Calculated properties

- low-density non-crystalline InGaZnO4 (mass density 5.53 g/cm³), O atom (bonded to 2 In, 1 Ga and 1 Zn; 3.47 Å from the defect) at an O vacancy holding two H (charge +2; as one H on metal and a hydroxyl; the missing O was bonded to 3 In and 1 Ga; nearest metals Ga at 1.9 Å, In at 2.3 Å, In at 2.4 Å, In at 2.6 Å and In at 3.5 Å): HSE06 on r²SCAN geometries (remark: such values missed their lab check; a learned potential made the glass; includes a lasting rearrangement of the glass) nuclear quadrupole coupling constant C_Q of ¹⁷O 3.96 MHz
- SiCl4/α-cristobalite SiO2(101) with 4.9 Si–H nm⁻², coverage 0.61 per nm², intact: HSE06-D3//r²SCAN+rVV10 (remark: not checked against measurements) adsorbate binding energy Eb (more negative = stronger binding) -0.43 eV